Calculated properties

PbSnGa2Se2 (R3m, no. 160); DFT-HSE06; calculated Eg: 0.0 eV